First-principles data

r2SCAN on r2SCAN+rVV10 geometries gives a substrate-free Hf$_{0.5}$Zr$_{0.5}$O$_2$ film 6 cation layers thick, cut parallel to the (001) plane of the antipolar Pbca crystal (indexed on a 10.0 × 5.2 × 5.1 Å cell, Hf and Zr in alternate planes, bare, doped with 2 Y for Hf and 1 O vacancy per 53 Å² cell, dopants in the outermost cation layer) (remark: the same calculation in r2SCAN+rVV10 missed its lab check; includes a lasting rearrangement of the host; includes a rearrangement of a face with the dopants in the middle) a segregation energy ΔE$_{seg}$ (zero for Y at the film centre, negative = more stable) of -0.622 eV per Y.